Computed values

At the rVV10 level, CoCr3Te4Br4 (No. 1) shows a mean distance from Cr to its 6 nearest neighbours of 2.674 Å.
According to PBEsol, Cr5V3C4O4 (No. 8) (remark: doubtful: the cells may be in different spin or electronic states, so their differences needn't come from the stated change) has a mean distance from Cr to its 6 nearest neighbours of 2.088 Å.